Calculations on a C atom (in C5HF6O2; bonded to H and 2 C) of reacted hexafluoroacetylacetone (enol) (split into C5HF6O2 (on Hf) and H (on O)) on fluorine-terminated m-HfO2(001) with a bridging F density of 7.6 nm⁻² (surface coverage 0.95 nm⁻²) with r2SCAN ΔSCF on r2SCAN+rVV10 geometries (remark: not checked against measurements; one of several forms of this termination; the surface is metastable, as it has a lower form; other products may be lower) yield a core-level C 1s binding-energy shift (relative to C bonded to H and 2 C in gaseous Hhfac) of -1.10 eV, an initial-state part of the C 1s shift (relative to C bonded to H and 2 C in gaseous Hhfac) of 0.13 eV and a final-state (screening) part of the C 1s shift (relative to C bonded to H and 2 C in gaseous Hhfac) of -1.23 eV.